First-principles data

a-InGaZnO4 (low density, 5.53 g/cc), O atom (bonded to 1 Ga and 3 Zn; 3.51 Å from the defect) at an O vacancy holding one H (charge -1; as H on metal; the missing O was bonded to 1 In, 1 Ga and 1 Zn; nearest metals Ga at 1.8 Å, Zn at 1.9 Å, In at 2.6 Å, Ga at 2.8 Å and Ga at 3.4 Å)
functional: HSE06 on r2SCAN geometries
remark: such values missed their lab check; a learned potential made the glass; metals trap two of the electrons, and in HSE06 such forms are almost never as stable as charge +1
NQCC C_Q for ¹⁷O: -4.34 MHz

[Zn(NH3)4]²⁺ dissolved in water, tetrahedral geometry, singlet state
functional: B3LYP-D4/C-PCM with 12 explicit outer waters
mean zinc–ammonia bond length: 2.043 angstrom
number of hydrogen bonds donated to outer-sphere water molecules: 8
number of solute–outer water hydrogen bonds with the solute as acceptor: 0.00